Calculations on TaSi2 (tantalum disilicide) (P6222, #180) (0.2 at.% excess Ta) with PBEsol + transition-state theory with r²SCAN vibrations (remark: the same calculation in r2SCAN missed its lab check on diffusion in compounds; a lower path may exist) yield a Arrhenius activation energy at 300 °C of the net-transport (not tracer) diffusivity of Ta (in the basal plane) of 2.28 eV, a log10 of the net-transport (not tracer) diffusivity of Ta in cm²/s at 100 °C (in the basal plane) of -35.4, a log10 of the net-transport (not tracer) diffusivity of Ta in cm²/s at 300 °C (in the basal plane) of -24.6 and a log10 of the net-transport (not tracer) diffusivity of Ta in cm²/s at 400 °C (in the basal plane) of -21.6. Calculations on Ta2Si (I4/mcm) (stoichiometric crystal) with RPBE + transition-state theory with r²SCAN vibrations (remark: the same calculation in r2SCAN missed its lab check on diffusion in compounds; a lower path may exist) yield a Arrhenius activation energy at 300 °C of the net-transport (not tracer) diffusivity of Ta (in the basal plane) of 5.31 eV, a log10 of the net-transport (not tracer) diffusivity of Ta in cm²/s at 100 °C (in the basal plane) of -72.9, a log10 of the net-transport (not tracer) diffusivity of Ta in cm²/s at 300 °C (in the basal plane) of -47.9 and a log10 of the net-transport (not tracer) diffusivity of Ta in cm²/s at 400 °C (in the basal plane) of -40.9.